Simulation summary

Calculations on NpCo2 in R3m with r2SCAN yield a L* of 81, a CIELAB red-green coordinate a* of 1, a b* (CIELAB color) of 1 and a C* of 1.

Calculations on Sc2RhZn in Pmma with r2SCAN yield a L* of 73, a CIELAB red-green coordinate a* of 4, a b* (CIELAB color) of 8 and a C* of 9.

Calculations on Dy3Ag4Sn4 in Immm with r2SCAN yield a L* of 75, a CIELAB red-green coordinate a* of 1, a b* (CIELAB color) of -2 and a C* of 2.

With r2SCAN, we obtain for CaLa2Au in Cmcm a L* of 84, a CIELAB red-green coordinate a* of -2, a b* (CIELAB color) of 9 and a C* of 10.

Calculations on Zr6CO2N3 in C2/m with r2SCAN yield a L* of 90, a CIELAB red-green coordinate a* of 0.00, a b* (CIELAB color) of 9 and a C* of 9.

With r2SCAN, we obtain for Nb8Ni2PdSb4 in I-42m a L* of 78, a CIELAB red-green coordinate a* of -1, a b* (CIELAB color) of 1 and a C* of 1.

With r2SCAN, we obtain for ErRu2P2 in I4/mmm a L* of 73, a CIELAB red-green coordinate a* of 1, a b* (CIELAB color) of 5 and a C* of 5.

Calculations on ordered YSb0.5P0.5 in R-3m with r²SCAN+rVV10 yield a L* of 65, a CIELAB red-green coordinate a* of 3, a b* (CIELAB color) of -1 and a C* of 3.

With r2SCAN, we obtain for VMoIrPt in Pmmm a L* of 84, a CIELAB red-green coordinate a* of 0.00, a b* (CIELAB color) of 1 and a C* of 1.

With r2SCAN, we obtain for Ti4Ni2Al5 in P2/m a L* of 80, a CIELAB red-green coordinate a* of 1, a b* (CIELAB color) of 4 and a C* of 4.

Calculations on Yb2PdGe6 in Amm2 with r2SCAN yield a L* of 81, a CIELAB red-green coordinate a* of 1, a b* (CIELAB color) of 5 and a C* of 5.

Calculations on YAu2Bi in Fm-3m with r2SCAN yield a L* of 84, a CIELAB red-green coordinate a* of -1, a b* (CIELAB color) of -4 and a C* of 4.